Calculated properties

Compound  Space group  Theory  D(E) averaged from about 0.2 eV below to about 0.2 eV above E$_{F}$ [states/eV per atom]
SrLi$_{2}$InGe  #107  BEEF-vdW  0.487